First-principles data

[r2SCAN with semicore states] amorphous indium gallium oxide with an atomic In:Ga ratio of 2:1, In atom (bonded to 7 O at 2.11 to 2.64 Å), pristine, quenched model 2 (remark: such values missed their lab check, which had only other elements; a learned potential made the glass): C_Q (e²qQ/h) of ¹¹⁵In = -174 MHz
[r2SCAN] a-InGaZnO4, In atom (bonded to 6 O; 3.30 Å from the defect) at interstitial H (charge -1; as H on metal; nearest metals Zn at 1.7 Å, Ga at 1.9 Å, In at 3.0 Å, In at 3.3 Å and Zn at 3.4 Å) (remark: such values missed their lab check, which had only other elements; a learned potential made the glass; usually not the lowest form at this charge): C_Q (e²qQ/h) of ¹¹⁵In = -203 MHz, asymmetry η_Q of the quadrupole coupling tensor = 0.14
[LAK on r2SCAN geometries] amorphous In-Ga-Zn oxide (In:Ga:Zn = 2:1:1), In atom (bonded to 6 O; 2.87 Å from the defect) at interstitial H (charge +1; as a hydroxyl; nearest metals In at 2.6 Å, Ga at 2.6 Å, In at 2.7 Å, Ga at 2.8 Å and In at 2.8 Å) (remark: such values missed their lab check, which had only other elements; a learned potential made the glass): C_Q (e²qQ/h) of ¹¹⁵In = -363 MHz
[r2SCAN] non-crystalline In–Ga–Zn oxide with [In]:[Ga]:[Zn] = 10:1:1, In atom (bonded to 6 O; 3.72 Å from the defect) at interstitial H (charge +1; as a hydroxyl; nearest metals In at 2.6 Å, In at 2.6 Å, Ga at 2.7 Å, In at 3.1 Å and Zn at 3.2 Å) (remark: such values missed their lab check, which had only other elements; a learned potential made the glass): C_Q (e²qQ/h) of ¹¹⁵In = -129 MHz, asymmetry η_Q of the quadrupole coupling tensor = 0.44
[HSE06 on r2SCAN geometries] amorphous In-Ga-Zn oxide (In:Ga:Zn = 1:3:2), In atom (bonded to 6 O; 2.98 Å from the defect) at an O vacancy holding two H (charge +2; as one H on metal and a hydroxyl; the missing O was bonded to 2 Ga and 1 Zn; nearest metals Ga at 1.9 Å, Ga at 2.0 Å, Zn at 2.9 Å, Ga at 3.3 Å and Ga at 3.3 Å) (remark: such values missed their lab check, which had only other elements; a learned potential made the glass): C_Q (e²qQ/h) of ¹¹⁵In = 321 MHz
[r2SCAN] non-crystalline In–Ga–Zn oxide with [In]:[Ga]:[Zn] = 5:1:3, In atom (bonded to 5 O; 3.90 Å from the defect) at interstitial H (charge +1; as a hydroxyl; nearest metals Zn at 2.4 Å, In at 2.7 Å, In at 2.9 Å, In at 2.9 Å and In at 2.9 Å) (remark: such values missed their lab check, which had only other elements; a learned potential made the glass; includes a lasting rearrangement of the glass): C_Q (e²qQ/h) of ¹¹⁵In = -302 MHz, asymmetry η_Q of the quadrupole coupling tensor = 0.12
[LAK on r2SCAN geometries] non-crystalline In–Ga–Zn oxide with [In]:[Ga]:[Zn] = 3:1:2, In atom (bonded to 6 O; 2.61 Å from the defect) at an O vacancy holding two H (charge +2; as one H on metal and a hydroxyl; the missing O was bonded to 1 In, 1 Ga and 2 Zn; nearest metals Zn at 1.7 Å, Ga at 2.0 Å, Zn at 2.1 Å, In at 3.0 Å and Ga at 3.4 Å) (remark: such values missed their lab check, which had only other elements; a learned potential made the glass; includes a lasting rearrangement of the glass): C_Q (e²qQ/h) of ¹¹⁵In = 289 MHz
[r2SCAN] non-crystalline In–Ga–Zn oxide with [In]:[Ga]:[Zn] = 2:2:1, In atom (bonded to 6 O at 2.07 to 2.48 Å), pristine, quenched model 3 (remark: such values missed their lab check, which had only other elements; a learned potential made the glass): C_Q (e²qQ/h) of ¹¹⁵In = -277 MHz, asymmetry η_Q of the quadrupole coupling tensor = 0.73